DFT results

With MACE-MPA-0 (machine-learned potential), we obtain for SrMnSi2 in I4/mmm, #139 (under an applied pressure of 4 GPa) a V/N of 19.6 Å3/atom.